DFT results

Formula; Space group; System; Theory; Result
NiSiGe; Pmn21; -; DFT-LDA; heat of formation -0.3 eV per atom
Si7C; #25; -1.2% uniaxial strain parallel to [010]; mBEEF; V/N 17 Å³ per atom
K4Li4SeS3; I4mm; -; PET-OMAD-S (machine-learned potential); bulk elastic modulus 28 GPa
tungsten vanadium carbide WV3C4; #187; in the unit cell of WMo3C4; HSE12; D(E) averaged from about 0.2 eV below to about 0.2 eV above E_F 0.473 states/eV per atom
K2Li2MgZnTe4; Cm; -; HSE06 hybrid DFT; calculated E_gap 2.0 eV
BaTa2P2; I4/mmm; on the lattice of BaV2P2; AM05; D(E) averaged from about 0.2 eV below to about 0.2 eV above E_F 0.363 states/eV per atom
Ti-Mo-Al compound Ti3MoAl2; #164; -; PET-OMat-S (machine-learned potential); "stiffness matrix element C44 46.25 GPa; Poisson's ratio (Voigt–Reuss–Hill average) 0.332; v_L (polycrystal) 6.302 km s⁻¹; polycrystalline transverse sound velocity 3.161 km s⁻¹; elastic Debye temperature θ_D 417.9 K"
Li3Sc3Ag3Al2Ga; #44; -; MACE-MPA-0 (machine-learned potential); "polycrystalline transverse sound velocity 2.667 km s⁻¹; elastic Debye temperature θ_D 344.0 K"
Ca2Ir; Fm-3m; -; PET-OMAD-S (machine-learned potential); heat of formation -0.1 eV per atom
calcium silver arsenide CaAgAs; #216; -; HSE06 hybrid DFT; calculated E_gap 0.3 eV
2H-ZnS; -; -1% equibiaxial strain in (10-10); r2SCAN meta-GGA; "elastic strain energy 1.839 meV per atom; mean in-plane stress σ_∥ (positive = tensile) -1.440 GPa"
Na2H2SSe; #6; -; DFT (PBEsol); "polycrystalline transverse sound velocity 1.746 km s⁻¹; elastic Debye temperature θ_D 223.8 K"